{"formula": "gaseous Rh(O)H⁻", "case": "doublet, anion of: hydridooxorhodium", "xc": "ωB97M-V//ωB97X-D3(BJ)", "remark": "a ground state's spin is unsure", "electronic spin-state splitting E_quartet − E_doublet [eV]": 0.05}
{"formula": "Si3H8* + Br* -> SiH3SiH2SiH2* + HBr* step on the Si-terminated Mo3Si(110) slab", "xc": "harmonic transition-state theory on RPBE//rev-vdW-DF2", "remark": "an adsorbate has partly split", "base-10 logarithm of the per-site reverse rate constant in s⁻¹ at 300 °C and unit coverages": 8.9}
{"formula": "Si(001)-(2×1) with SB steps lacking rebonded edge atoms and H passivation away from the reaction site", "case": "reaction SiH3Cl(g) → SiH2Cl* + H* (dissociative adsorption) at two neighbouring atoms of a step's edge (bare Si and bare Si), periodic surface cell, 4.73 nm²", "xc": "transition-state theory on RPBE//r²SCAN+rVV10", "remark": "r2SCAN+rVV10 missed its lab check on barriers; a spin crossing wasn't calculated; its electronic state is in doubt", "log10 of the reaction rate per free site in s⁻¹ from the gas at 1 Torr and 400 °C": -0.7, "log10 of the reaction rate per free site in s⁻¹ from the gas at 1 Torr and 600 °C": 0.2, "log10 of the reaction rate per free site in s⁻¹ from the gas at 1 Torr and 800 °C": 0.7, "log10 of the reaction rate per free site in s⁻¹ from the gas at 1 Torr and 1000 °C": 1.2}
{"formula": "amorphous InGaZnO_x (In/Ga/Zn molar ratio 5/1/6)", "case": "In atom (bonded to 4 O and 1 H; to 5 O without the defect; 2.00 Å from the defect) at an O vacancy holding one H (charge -1; as H on metal; the missing O was bonded to 2 In and 2 Zn; nearest metals Zn at 1.9 Å, In at 2.1 Å, In at 2.1 Å, Zn at 2.5 Å and In at 3.2 Å)", "xc": "r2SCAN", "remark": "such values missed their lab check, which had only other elements; a learned potential made the glass; it may ionize in a larger cell; metals trap two of the electrons, and in HSE06 such forms are almost never as stable as charge +1", "C_Q(¹¹⁵In) [MHz]": -252, "ηQ": 0.64}
{"formula": "an O vacancy near the interface of amorphous Al2O3 on amorphous InGa3Zn2O8", "case": "0.3 Å into the amorphous InGa3Zn2O8 from interface 1, total charge 0, reaction: the O vacancy + H2 → 2 H on its cations", "xc": "r²SCAN+rVV10", "remark": "one path at one site in one model; not checked against measurements", "forward energy barrier [eV]": 1.40}
{"formula": "pair of bare W(110) and, as its reference, amorphous SiO2 with 4.1 OH/nm²", "case": "initial uptake of (benzene)(1,3-cyclohexadiene)ruthenium with no inhibitor, p_precursor = 10 Pa", "xc": "transition-state theory on rev-vdW-DF2//r²SCAN+rVV10 (no better than guessing on published processes)", "remark": "this method missed its lab check on sticking probabilities; first steps on ideal surfaces, not a film's selectivity; one patch of a glass that a learned potential made; the limits are for a further step that takes 1 s or no time; the slab has a lower form; this approach missed its lab check on selectivity; uptake on SiO2 may be too low; uptake on W(110) may be too high", "lower limit of log10 of the uptake-rate ratio W(110)/SiO2 at 150 °C": 2.7, "lower limit of log10 of the uptake-rate ratio W(110)/SiO2 at 250 °C": 3.2, "lower limit of log10 of the uptake-rate ratio W(110)/SiO2 at 350 °C": 3.6, "upper limit of log10(R_W(110)/R_SiO2) for uptake at 150 °C": 6.0, "upper limit of log10(R_W(110)/R_SiO2) for uptake at 250 °C": 8.6, "upper limit of log10(R_W(110)/R_SiO2) for uptake at 350 °C": 10.3}
{"formula": "Mn substitutional at the Hf site of freestanding single-layer 1T-HfS2", "xc": "rev-vdW-DF2", "remark": "one charge is never the lowest in HSE06 (negative U); such values missed their lab check", "trap level Et − Ev (2+/1+) [eV]": 0.21, "trap depth Ec − Et (2+/1+) [eV]": 1.01, "ε(+2/+1) − E_vac [eV]": -6.31, "trap level Et − Ev (1+/0) [eV]": -1.49, "trap depth Ec − Et (1+/0) [eV]": 2.71, "ε(+1/0) − E_vac [eV]": -8.01}
{"formula": "amorphous InGaZnO4 (cooled at 270 K/ps)", "case": "In atom (with a share of the trapped electrons; neighbours O at 2.12, 2.23, 2.38 and 2.51 Å; nearest metal Zn at 2.80 Å; 2.46 Å from the defect) at interstitial H (charge -1; as a hydroxyl; nearest metals Ga at 2.4 Å, In at 2.5 Å, Zn at 2.6 Å, In at 2.7 Å and Zn at 2.7 Å)", "xc": "r2SCAN", "remark": "not checked against measurements; a learned potential made the glass; it may ionize in a larger cell; metals trap two of the electrons, and in HSE06 such forms are almost never as stable as charge +1; includes a lasting rearrangement of the glass; without the cell's charged background, about 0.2 eV higher per unit of positive charge; with the core hole its sign may differ", "In 1s binding energy shift in the initial-state approximation, relative to the In mean in the pristine film [eV]": 0.06, "initial-state ΔBE(In 1s) vs. the same atom without the defect [eV]": 0.09}
{"formula": "H⁻ + GaH2(OH2)⁺ ion-pair channel of gas-phase GaH3(OH2) under electron impact", "xc": "B2GP-PLYP-D3(BJ)//ωB97X-D3(BJ)", "remark": "not checked against measurements", "thermodynamic threshold energy at 0 K [eV]": 8.65}
{"formula": "hydroxylated α-Al2O3(0001) termination with 15.3 μ-OH/nm²", "case": "surface O atom (bonded to H and 2 Al, and to Hf of the adsorbate; 0.1 Å above the adsorbate-free surface's top heavy atom; one of 2 alike) beside the adsorbed product of the step O-H* + Hf(OMe)4 → O-Hf(OMe)3* + MeOH, adsorption density 0.73 nm⁻²", "xc": "r²SCAN ΔSCF on r²SCAN+rVV10 geometries", "remark": "its lab check passed, but had no case like this; the product may have lower forms", "oxygen 1s ionisation energy referred to the adsorbate-free surface's vacuum level after calibration against a single measured line [eV]": 536.29, "O 1s core-level shift with respect to the substrate line [eV]": 2.05, "initial-state term of ΔEB(O 1s) relative to the substrate line [eV]": 1.49, "final-state contribution to the O 1s core-level shift relative to the substrate peak [eV]": 0.56}
{"formula": "aqueous HS⁻ ion", "case": "singlet; ligand, in any protonation state: sulfide", "xc": "ωB97M-V/SMD//B3LYP-D4 with 12 explicit outer waters", "average combined charge of the outer solvating waters in the intrinsic atomic orbital scheme [e]": -0.31}
{"formula": "an isolated pair of neutral Te and Cs atoms", "case": "lowest electronic state found", "xc": "scalar-relativistic r²SCAN", "E_HOMO at R = 0.8 Å [eV]": -3.67, "E_HOMO at R = 0.9 Å [eV]": -3.63, "E_HOMO at R = 1 Å [eV]": -2.88, "E_HOMO at R = 1.1 Å [eV]": -2.20, "E_HOMO at R = 1.2 Å [eV]": -2.23, "E_HOMO at R = 1.3 Å [eV]": -2.08}
{"formula": "the Σ3 (22-1)/(001)[1-10] asymmetric tilt grain boundary in fcc Ir", "xc": "RPBE", "remark": "not checked against measurements", "separation work [J/m²]": 3.75}
{"formula": "hydroxylated rutile SnO2(110), with 4.7 terminal OH and 4.7 bridging OH per nm²", "xc": "r²SCAN on r²SCAN+rVV10 geometries", "high-frequency relative permittivity in the thickness direction at mid-thickness of a thin slab": 3.9}
{"formula": "the aqueous cleavage of the Si-Cl bond of SiH(SiH3)2-Cl (a cluster model of silicon after a halogen's etch) by F⁻", "case": "3 further explicit waters, etchant at 1 mol/L, associative path", "xc": "LC-ωPBE-D3(BJ)/SMD//B3LYP-D4", "remark": "this method missed its lab check", "free energy of the pre-reaction complex with respect to the isolated reactants at 25 °C [kJ/mol]": 36.6, "Gibbs free energy change for forming the intermediate adduct from the separated reactants at 25 °C [kJ/mol]": -18.4, "ΔG(separated reactants → product complex) at 25 °C [kJ/mol]": -23.6}
{"formula": "gaseous IrF(CO)⁻", "case": "doublet, anion of: carbonylfluoroiridium", "xc": "ωB97X-D3(BJ)", "Ir–F separation [Å]": 2.002, "Ir–C separation [Å]": 1.777, "C–Ir–F interatomic angle [degrees]": 180}